| Compound | Space group | System | Functional | (11-20) out-of-plane strain [%] |
|---|---|---|---|---|
| hexagonal W6MoN7 (tungsten molybdenum nitride) | P-6m2 | +2% biaxial strain in the (11-20) plane | PBEsol | -1.325 |